r2SCAN+rVV10 predicts that a free-standing (100) slab of antipolar orthorhombic (Pbca) ZrO$_2$ with 6 cation layers (indexed on a 10.1 × 5.3 × 5.1 Å cell, with 2 HCl taken up on each face per 27 Å² cell) (remark: the same calculation in HSE06 missed its lab check; sensitive to the arrangement of H; the k-mesh can miss a band edge) has an ionization energy from the bulk VBM averaged over both surfaces of 8.86 eV.

HSE06 on r2SCAN+rVV10 geometries gives a free-standing (001) film of 6 cation layers cut from polar orthorhombic (Pca21) Hf0.5Zr0.5O2 (polar axis c, Hf and Zr in alternate planes, 1×2 cell, with 1 × (F⁻ added on the positive face and O replaced by F on the negative face) per 53 Å² cell) (remark: this method missed its lab check; the k-mesh can miss a band edge) an ionization energy from the bulk VBM at the positive polar surface of 8.87 eV and an ionization energy from the bulk VBM at the negative polar surface of 8.94 eV.

r2SCAN+rVV10 gives a freestanding corundum-type Ga$_2$O$_3$ (α phase, R$\bar{3}$c) nanosheet with (0001) faces and a thickness of 6 cation layers (indexed on a 5.0 × 5.0 × 13.4 Å cell, with 1 HF taken up on each face per 22 Å² cell) (remark: not checked against measurements; sensitive to the arrangement of H; the k-mesh can miss a band edge) an ionisation potential averaged over the two faces of 9.62 eV, an average electron affinity (EA) of the top and bottom surfaces of 5.93 eV and a calculated band gap E$_g$ (counting any surface states) of 3.69 eV.

r2SCAN+rVV10 gives a free-standing (110) film of 4 cation layers cut from rutile (P42/mnm) SnO2 (2×1 cell, with 2 × (O replaced by NH) on each face per 43 Å² cell) (remark: not checked against measurements; sensitive to the arrangement of H; the k-mesh can miss a band edge) an ionisation potential averaged over the two faces of 5.92 eV, an average electron affinity (EA) of the top and bottom surfaces of 4.55 eV and a calculated band gap E$_g$ (counting any surface states) of 1.37 eV.

one-shot HSE06 on r2SCAN+rVV10 orbitals and geometries gives an unsupported 6-cation-layer HfO$_2$ (100) slab cleaved from the monoclinic P21/c phase (with 3 H2O taken up on each face per 27 Å² cell) (remark: this method missed its lab check; some molecules are loosely bound and turn easily; sensitive to the arrangement of H; the k-mesh can miss a band edge) a bulk-referenced IP of the surface with the higher vacuum energy of 8.47 eV and an E$_{vac}$ − E$_{VBM}$(bulk) on the side with the lower vacuum level of 7.24 eV.

HSE06 on r2SCAN+rVV10 geometries predicts that a free-standing (01-11) film of 2 cation layers cut from hexagonal (P-3m1) La2O3 (indexed on a 3.9 × 3.9 × 6.1 Å cell, bare) (remark: this method missed its lab check; the k-mesh can miss a band edge) has an ionization energy from the bulk VBM averaged over both surfaces of 5.84 eV.

HSE06 on r2SCAN+rVV10 geometries predicts that a free-standing (0001) film of 6 cation layers cut from layered hexagonal (P63/mmc) ZnO (indexed on a 3.4 × 3.4 × 4.4 Å cell, bare) (remark: not checked against measurements; the k-mesh can miss a band edge) has an ionisation potential averaged over the two faces of 6.48 eV, an average electron affinity (EA) of the top and bottom surfaces of 3.56 eV and a calculated band gap E$_g$ (counting any surface states) of 2.92 eV.

one-shot HSE06 on r2SCAN+rVV10 orbitals and geometries predicts that a free-standing (001)-oriented anatase TiO$_2$ film (I41/amd, 6 cation layers thick) (2×2 cell, with 2 × (O added as a peroxide) on each face per 57 Å² cell) (remark: not checked against measurements; the k-mesh can miss a band edge) has an ionisation potential averaged over the two faces of 7.62 eV.